Simulation summary

When Si: silicon with 1 P and 2 Sb added, and 4 Si removed, in charge state +2, structure 561e14 is calculated with PBEsol, the total energy change from the initial state is 0.06 eV.